crystal, case, theory, remark, weakening of adsorption relative to the clean surface (positive if weaker) [eV]
Cu(P(CH3)3)(acac) adsorbed on Al-terminated θ-CuAl2(001) precovered with 10.9 Al per nm², "1.83 nm² cell, acac: acetylacetonate", rev-vdW-DF2, this method missed its lab check on clean surfaces; the surface itself rearranges; an adsorbed state may be short-lived; it may split as it lands; a bond is so stretched that an adsorbate may be little more than its pieces; the clean surface was searched harder than the layer; it binds differently on the clean surface, 0.69
Al(CH3)3 adsorbed on Rh(111) precovered with 1.3 hfac per nm², "1.57 nm² cell, hfac: hexafluoroacetylacetonate", RPBE//rev-vdW-DF2, the same calculation in rev-vdW-DF2 missed its lab check on clean surfaces; an adsorbed state may be short-lived; the clean surface's cell may differ in width, 0.07
HCOOH adsorbed on Mo(110) precovered with 1.7 C6H6 per nm², 1.75 nm² cell, RPBE//rev-vdW-DF2, the same calculation in rev-vdW-DF2 missed its lab check on clean surfaces; the clean surface's cell may differ in width, 0.12
CHOH on Ru(0001) with 5.9 preadsorbed O atoms per nm², surface cell area 1.02 nm², optB88-vdW//rev-vdW-DF2, the same calculation in rev-vdW-DF2 missed its lab check on clean surfaces; an adsorbed state may be short-lived, 0.03
"SiHCl2* on Ni/Si-terminated NiSi(111) bearing 1.3 pre-adsorbed N,N′-diisopropylacetamidinate (iPr-amd) ligands per nm²", "1.54 nm² cell, iPr-amd: N,N'-diisopropylacetamidinate", r2SCAN+rVV10//rev-vdW-DF2, the same calculation in rev-vdW-DF2 missed its lab check on clean surfaces; the clean surface's cell may differ in width, 0.01
N2O adsorbed on Ir(111) precovered with 2.9 CH2CHCH2 per nm², 1.03 nm² cell, optB88-vdW//rev-vdW-DF2, the same calculation in rev-vdW-DF2 missed its lab check on clean surfaces, -0.40
SiH3CH3 adsorbed on Si-terminated NbSi2(10-12) precovered with 6.5 Br per nm², 1.53 nm² cell, optB88-vdW//rev-vdW-DF2, the same calculation in rev-vdW-DF2 missed its lab check on clean surfaces; the surface itself rearranges; an adsorbed state may be short-lived; it binds differently on the clean surface, 0.33